Simulation summary

compound & symmetry & case & theory & result \\
\hline
Cu3Au-type Pt3V & - & under biaxial strain of +2% in the (001) plane & PBEsol & density 17.92 g/cm³; mean distance to the nearest neighbour 2.734 Å; shortest distance from V to its first shell of neighbours 2.734 Å; longest distance from V to its first shell of neighbours 2.790 Å; strain normal to the (001) plane -2.129 % \\
TaNaI6 & C2/m & - & r2SCANh & theoretical smallest direct gap 1.885 eV \\
PbCaCs2Br6 & Fm-3m & - & PET-OMAD-S (machine-learned potential) & volume 38.4 Å³/atom \\
AlAu2Cu5 & I4/mmm & in the Cu5Zn2Al lattice & MACE-MPA-0 (machine-learned potential) & bulk modulus 202 GPa \\